{"compound": "cubic scandium sesquioxide", "system": "interstitial carbon diffusion, path: the lowest for long-range travel, charge -2", "method": "hybrid DFT (HSE06)", "remark": "not checked against measurements", "migration energy [eV]": 2.06}
{"compound": "zirconium(III) nitride", "space_group": "Fm-3m", "system": "interstitial niobium diffusion", "method": "RPBE on r2SCAN geometries", "remark": "not checked against measurements", "migration energy for three-dimensional diffusion [eV]": 1.11, "formation energy of the highest transition state for Nb migration, referenced to bulk Nb [eV]": 10.89}
{"compound": "vanadium aluminium carbide", "space_group": "P63/mmc", "system": "interstitial zinc diffusion", "method": "RPBE on r2SCAN geometries", "remark": "not checked against measurements", "migration barrier within the (001) plane [eV]": 0.38, "upper bound on the barrier to 3D long-range migration, Em [eV]": 6.47, "formation energy of the highest transition state for Zn migration, referenced to bulk Zn [eV]": 3.16}
{"compound": "cubic diamond (carbon)", "system": "interstitial vanadium diffusion, path: the lowest for long-range travel, charge +1", "method": "hybrid DFT (HSE06)", "migration energy [eV]": 2.98}
{"compound": "dipalladium silicide", "space_group": "P-62m", "system": "interstitial iron diffusion", "method": "RPBE on r2SCAN geometries", "remark": "not checked against measurements; the whole cell distorts, so it may depend on the cell's size", "migration energy for three-dimensional diffusion [eV]": 1.85, "formation energy of the highest transition state for Fe migration, referenced to bulk Fe [eV]": 2.63}
{"compound": "nickel disilicide", "space_group": "Fm-3m", "system": "interstitial beryllium diffusion", "method": "RPBE on r2SCAN geometries", "remark": "not checked against measurements", "migration energy for three-dimensional diffusion [eV]": 0.81, "formation energy of the highest transition state for Be migration, referenced to bulk Be [eV]": 3.08}
{"compound": "diffusion of the pair of substitutional W and a vacancy on Ti sites along the (011) twin boundary in C54 TiSi2", "system": "with a the shortest axis and c the longest", "method": "DFT-PBEsol", "remark": "not checked against measurements", "migration barrier along [100] [eV]": 4.67, "migration barrier along [01-1] [eV]": 4.44, "lowest activation energy for migration along the boundary minus that in the bulk [eV]": -1.06, "migration barrier in the easiest direction minus the bulk's, plus the segregation energy [eV]": -1.34}
{"compound": "osmium", "space_group": "P63/mmc", "system": "vacancy-mediated migration of gallium, on the Os sublattice, in a pair with one Os vacancy", "method": "PBEsol on r2SCAN geometries", "remark": "not checked against measurements", "migration barrier within the (001) plane [eV]": 3.11, "upper bound on the barrier to 3D long-range migration, Em [eV]": 3.20, "highest transition-state energy among the impurity hops, referenced to the ground-state impurity–vacancy complex [eV]": 0.61, "solute–vacancy binding enthalpy at 0 K (positive when the pair is bound) [eV]": 0.56}
{"compound": "divanadium nitride", "space_group": "P-31m", "system": "vacancy-mediated migration of antimony, substituting for V, as a complex with a vacant V site", "method": "DFT (r2SCAN)", "remark": "not checked against measurements; activation energies built on it missed their lab check", "migration energy along [001] [eV]": 4.22, "upper bound on the barrier to 3D long-range migration, Em [eV]": 4.34, "highest transition-state energy among the impurity hops, referenced to the ground-state impurity–vacancy complex [eV]": 4.20}
{"compound": "titanium(III) nitride", "space_group": "Fm-3m", "system": "vacancy-mediated migration of gallium, on the N sublattice, in a pair with one N vacancy", "method": "DFT (r2SCAN)", "remark": "not checked against measurements; activation energies built on it missed their lab check", "migration energy for three-dimensional diffusion [eV]": 3.06, "highest transition-state energy among the impurity hops, referenced to the ground-state impurity–vacancy complex [eV]": 2.45}
{"compound": "NbAl3", "space_group": "I4/mmm", "system": "Sn migration by the vacancy mechanism, on Al's site, paired with a vacancy of Al", "method": "PBEsol on r2SCAN geometries", "remark": "not checked against measurements; activation energies built on it missed their lab check", "migration barrier within the (001) plane [eV]": 0.95, "upper bound on the barrier to 3D long-range migration, Em [eV]": 1.66, "highest transition-state energy among the impurity hops, referenced to the ground-state impurity–vacancy complex [eV]": 0.86}
{"compound": "IrO2", "space_group": "P42/mnm", "system": "Pt migration by the vacancy mechanism, on Ir's site, paired with a vacancy of Ir", "method": "PBEsol on r2SCAN geometries", "remark": "not checked against measurements; a structure wasn't relaxed in its final electronic state; activation energies built on it missed their lab check", "migration energy for three-dimensional diffusion [eV]": 4.67, "highest transition-state energy among the impurity hops, referenced to the ground-state impurity–vacancy complex [eV]": 3.76}
{"compound": "molybdenum monocarbide", "space_group": "P-6m2", "system": "vacancy-mediated migration of nickel, on the C sublattice, in a pair with one C vacancy", "method": "DFT (r2SCAN)", "remark": "not checked against measurements; activation energies built on it missed their lab check", "migration barrier within the (001) plane [eV]": 1.98, "upper bound on the barrier to 3D long-range migration, Em [eV]": 3.92, "highest transition-state energy among the impurity hops, referenced to the ground-state impurity–vacancy complex [eV]": 0.19}
{"compound": "hafnium(III) nitride", "space_group": "Fm-3m", "system": "vacancy-mediated migration of bismuth, on the Hf sublattice, in a pair with one Hf vacancy", "method": "DFT (r2SCAN)", "remark": "not checked against measurements; activation energies built on it missed their lab check", "migration energy for three-dimensional diffusion [eV]": 4.35, "highest transition-state energy among the impurity hops, referenced to the ground-state impurity–vacancy complex [eV]": 1.68}
{"compound": "niobium disilicide", "space_group": "P6222", "system": "vacancy-mediated migration of iridium, on the Nb sublattice, in a pair with one Nb vacancy", "method": "optB86b-vdW on r2SCAN geometries", "remark": "not checked against measurements; an upper bound; activation energies built on it missed their lab check", "migration energy along [010] [eV]": 4.85, "upper bound on the barrier to 3D long-range migration, Em [eV]": 5.00, "highest transition-state energy among the impurity hops, referenced to the ground-state impurity–vacancy complex [eV]": 4.18}
{"compound": "columbium carbide", "space_group": "Fm-3m", "system": "interstitial rhenium diffusion", "method": "RPBE on r2SCAN geometries", "remark": "not checked against measurements; the ideal crystal is unstable in this method", "migration energy for three-dimensional diffusion [eV]": 0.79, "formation energy of the highest transition state for Re migration, referenced to bulk Re [eV]": 9.71}
{"compound": "AlMo3", "space_group": "Pm-3n", "system": "vacancy-mediated migration of bismuth, on the Mo sublattice, in a pair with one Mo vacancy", "method": "DFT (r2SCAN)", "remark": "not checked against measurements; an upper bound; activation energies built on it missed their lab check", "migration energy for three-dimensional diffusion [eV]": 4.42, "highest transition-state energy among the impurity hops, referenced to the ground-state impurity–vacancy complex [eV]": 3.40}
{"compound": "zirconium(IV) carbide", "space_group": "Fm-3m", "system": "vacancy-mediated migration of niobium, on the Zr sublattice, in a pair with one Zr vacancy", "method": "PBEsol on r2SCAN geometries", "remark": "not checked against measurements; a lower path may be missing; may be too low, as another hop didn't converge; activation energies built on it missed their lab check", "migration energy for three-dimensional diffusion [eV]": 4.98, "highest transition-state energy among the impurity hops, referenced to the ground-state impurity–vacancy complex [eV]": 4.98}
{"compound": "ruthenium monosilicide", "space_group": "Pm-3m", "system": "interstitial tantalum diffusion", "method": "DFT (r2SCAN)", "remark": "not checked against measurements; a lower path may be missing", "migration energy for three-dimensional diffusion [eV]": 2.73, "formation energy of the highest transition state for Ta migration, referenced to bulk Ta [eV]": 9.77, "migration barrier for purely interstitial diffusion, without occupying a host lattice site [eV]": 1.25}
{"compound": "CNTi2", "space_group": "I41/amd", "system": "vacancy-mediated migration of calcium, atomically ordered alloy, impurity substituting for titanium and paired with a vacant titanium site", "method": "PBEsol on r2SCAN geometries", "remark": "not checked against measurements; activation energies built on it missed their lab check", "migration energy for three-dimensional diffusion [eV]": 4.48, "highest transition-state energy among the impurity hops, referenced to the ground-state impurity–vacancy complex [eV]": 3.65}
{"compound": "diffusion of the interstitial C in bulk RhAl", "method": "DFT (r2SCAN)", "remark": "this method missed its lab check", "Em [eV]": 0.56}
{"compound": "NbN", "space_group": "P-6m2", "system": "Os migration by the interstitial mechanism", "method": "PBEsol on r2SCAN geometries", "remark": "not checked against measurements", "migration barrier within the (001) plane [eV]": 1.32, "migration energy for three-dimensional diffusion [eV]": 2.51, "formation energy of the highest transition state for Os migration, referenced to bulk Os [eV]": 13.27}
{"compound": "ruthenium monoaluminide", "space_group": "Pm-3m", "system": "vacancy-mediated migration of gallium, on the Ru sublattice, in a pair with one Ru vacancy", "method": "DFT (r2SCAN)", "remark": "not checked against measurements; an upper bound; activation energies built on it missed their lab check", "migration energy for three-dimensional diffusion [eV]": 2.45, "highest transition-state energy among the impurity hops, referenced to the ground-state impurity–vacancy complex [eV]": 2.25}
{"compound": "trimolybdenum silicide", "space_group": "Pm-3n", "system": "vacancy-mediated migration of iridium, on the Mo sublattice, in a pair with one Mo vacancy", "method": "DFT (r2SCAN)", "remark": "not checked against measurements; an upper bound; activation energies built on it missed their lab check", "migration energy along [010] [eV]": 3.01, "upper bound on the barrier to 3D long-range migration, Em [eV]": 3.10, "highest transition-state energy among the impurity hops, referenced to the ground-state impurity–vacancy complex [eV]": 2.12}
{"compound": "tantalum heminitride", "space_group": "P-31m", "system": "vacancy-mediated migration of magnesium, on the Ta sublattice, in a pair with one Ta vacancy", "method": "PBEsol on r2SCAN geometries", "remark": "not checked against measurements; activation energies built on it missed their lab check", "migration barrier within the (001) plane [eV]": 3.86, "upper bound on the barrier to 3D long-range migration, Em [eV]": 4.37, "highest transition-state energy among the impurity hops, referenced to the ground-state impurity–vacancy complex [eV]": 1.57}
{"compound": "TaN", "space_group": "P-6m2", "system": "Pt migration by the vacancy mechanism, on N's site, paired with a vacancy of N", "method": "optB86b-vdW on r2SCAN geometries", "remark": "not checked against measurements; an upper bound; activation energies built on it missed their lab check", "migration barrier within the (001) plane [eV]": 4.16, "upper bound on the barrier to 3D long-range migration, Em [eV]": 4.41, "highest transition-state energy among the impurity hops, referenced to the ground-state impurity–vacancy complex [eV]": 1.29}
{"compound": "diffusion of the pair of substitutional S and a vacancy on Al sites in bulk Al3Sc", "method": "DFT (r2SCAN)", "remark": "this method missed its lab check", "Em [eV]": 1.40}
{"compound": "Hf", "space_group": "P63/mmc", "system": "Cr migration by the vacancy mechanism, on Hf's site, paired with a vacancy of Hf", "method": "optB86b-vdW on r2SCAN geometries", "remark": "not checked against measurements", "migration barrier within the (001) plane [eV]": 0.79, "upper bound on the barrier to 3D long-range migration, Em [eV]": 0.82, "highest transition-state energy among the impurity hops, referenced to the ground-state impurity–vacancy complex [eV]": 0.79, "solute–vacancy binding enthalpy at 0 K (positive when the pair is bound) [eV]": -0.01}
{"compound": "anatase titanium(IV) oxide", "system": "interstitial copper diffusion, path: the lowest for long-range travel, charge +1", "method": "DFT-PBEsol", "remark": "not checked against measurements", "migration energy [eV]": 0.54, "pressure derivative of the migration barrier, dE_m/dP [Å³]": 1.4, "strain derivative of the migration barrier for biaxial strain in the (001) plane (tensile positive) [meV/%]": -22, "minimum strain derivative of the migration barrier over orientations, uniaxial stress along [100] (tensile strain positive) [meV/%]": -67, "largest (most positive) strain coefficient of the migration energy among orientations, under uniaxial tension along [100] [meV/%]": 49}
{"compound": "diffusion of the interstitial O along the (101)[010] symmetric tilt grain boundary in θ-CuAl2", "method": "DFT (r2SCAN)", "remark": "not checked against measurements; a lower structure of the clean boundary exists", "migration barrier along [010] [eV]": 2.22, "migration barrier along [-101] [eV]": 2.22, "lowest activation energy for migration along the boundary minus that in the bulk [eV]": 0.86, "migration barrier in the easiest direction minus the bulk's, plus the segregation energy [eV]": 0.32}
{"compound": "tungsten hemicarbide", "space_group": "P-31m", "system": "interstitial rhenium diffusion", "method": "PBEsol on r2SCAN geometries", "remark": "not checked against measurements", "migration barrier within the (001) plane [eV]": 0.61, "migration energy for three-dimensional diffusion [eV]": 1.66, "formation energy of the highest transition state for Re migration, referenced to bulk Re [eV]": 6.80}
{"compound": "diffusion of the pair of substitutional Cl and a vacancy on Si sites in bulk C11b MoSi2", "method": "DFT (r2SCAN)", "remark": "not checked against measurements", "Em [eV]": 1.52}